{"compound": "CuZnAs", "space_group": "P63mc", "method": "GGA-PBEsol", "bulk modulus B [GPa]": 82}
{"compound": "VGeBi", "space_group": "I4mm", "method": "HSE", "bulk modulus B [GPa]": 82}
{"compound": "Pd4CuSi3", "space_group": "P4/mmm", "method": "GGA-PBEsol", "bulk modulus B [GPa]": 176}
{"compound": "AuLiO₄Sr₂", "space_group": "P4/mmm", "method": "PET-OMat-S+D3(BJ) (machine-learned potential)", "bulk modulus B [GPa]": 93}
{"compound": "ordered Cd₀.₅Hg₀.₂₅Zn₀.₂₅Te", "space_group": "P3m1", "method": "PET-MAD-S 1.6+D3(BJ) (machine-learned potential)", "bulk modulus B [GPa]": 42}
{"compound": "CuGaSn2O6", "space_group": "R3", "method": "GGA-PBEsol", "bulk modulus B [GPa]": 157}
{"compound": "NbS₃V₂", "space_group": "R32", "method": "PET-OMAD-S (machine-learned potential)", "bulk modulus B [GPa]": 172}
{"compound": "C₅V₄W", "space_group": "P-6m2", "method": "MACE-MPA-0 (machine-learned potential)", "bulk modulus B [GPa]": 350}
{"compound": "As₂MgO₆", "space_group": "P-31m", "method": "r²SCAN", "bulk modulus B [GPa]": 156}
{"compound": "BiGa₄Sb₃", "space_group": "P-43m", "method": "PET-OMAD-S (machine-learned potential)", "bulk modulus B [GPa]": 46}
{"compound": "InGaB2Sb4", "space_group": "Amm2", "method": "HISS", "bulk modulus B [GPa]": 75}
{"compound": "ordered AlP₀.₂Sb₀.₈", "space_group": "Imm2", "method": "PET-MAD-S 1.6 (machine-learned potential)", "bulk modulus B [GPa]": 55}
{"compound": "CaO3", "space_group": "Aea2", "method": "DFT-LDA", "bulk modulus B [GPa]": 91}
{"compound": "CuNbRu₂", "space_group": "P4/mmm", "method": "GGA-PBEsol", "bulk modulus B [GPa]": 258}
{"compound": "HfIr₂Si₂", "space_group": "I4/mmm", "method": "MACE-MPA-0 (machine-learned potential)", "bulk modulus B [GPa]": 249}
{"compound": "ordered Ba₀.₅Sr₁.₅CuO₂Se", "space_group": "I4mm", "method": "SevenNet-0 (machine-learned potential)", "bulk modulus B [GPa]": 66}
{"compound": "TaMoW2", "space_group": "Fm-3m", "method": "SevenNet-0 (machine-learned potential)", "bulk modulus B [GPa]": 268}
{"compound": "Ir₂Ru₄TaW", "space_group": "C2/m", "method": "PET-MAD-S 1.6 (machine-learned potential)", "bulk modulus B [GPa]": 266}
{"compound": "CoNi₂Y₃", "space_group": "P4/mmm", "method": "GGA-PBEsol", "bulk modulus B [GPa]": 94}
{"compound": "Ga₃NPSb", "space_group": "Cm", "method": "SevenNet-0 (machine-learned potential)", "bulk modulus B [GPa]": 46}
{"compound": "AuCu₅Sn₂", "space_group": "I4/mmm", "method": "GGA-PBEsol", "bulk modulus B [GPa]": 130}
{"compound": "TiRuAl4", "space_group": "Cmmm", "method": "SevenNet-l3i5 (machine-learned potential)", "bulk modulus B [GPa]": 108}
{"compound": "ordered Ba₀.₅Ca₀.₅AgSn", "space_group": "Imm2", "method": "GGA-PBEsol", "bulk modulus B [GPa]": 49}
{"compound": "PtAlO2", "space_group": "R-3m", "method": "BEEF-vdW", "bulk modulus B [GPa]": 204}